Calculated properties

triclinic CuHgInTe2S (P1)
functional: HSEsol
remark: doubtful: it includes the strain energy of another functional's geometry
energy of mixing from CuHgInTe3 and CuHgInS3 in the Cm structure: 20.52 meV/atom